Computed values

Formula, Symmetry, System, Theory, "Near-Fermi-level density of states (DOS, window half-width ≈ 0.4 eV) [states/eV per atom]"
HfTiNbN3, Imm2, "neutral N monovacancy (V_N) (site 2 of 3), 30-atom supercell", r²SCAN, 0.397
Cu3S4, Fd-3m, -, TPSS, 0.802
TiAl2, Cmmm, -, BLYP, 0.479
V12FeCoNi2, Fm-3, -, LAK, 0.867
Au3Cu, P4/mmm, "Pd replacing Au (Pd_Au) (site 1 of 2), (001)-oriented, in-plane biaxial strain of +1.5%, 1 of 24 sites doped", WC, 0.292
Hf2SSeTe2, Cm, "As substituting for S (site 2 of 2), 1 in 4", PBE+D3(BJ), 0.236
TaNbP2, Pmm2, -, rev-vdW-DF2, 0.246
Cr2GaC MAX phase, P6_3/mmc, -, r²SCAN, 0.794
NbMoS2Se2, P-6m2, "neutral Mo antisite on the Se site (Mo_Se), 24-atom supercell", optB88-vdW, 0.457
Si13C3, Pm, -, GFN1-xTB (tight binding), 0.100
Al5NbC6, C2/m, -, r²SCAN, 0.467
FePdSi4, R-3m, -, SCAN, 0.321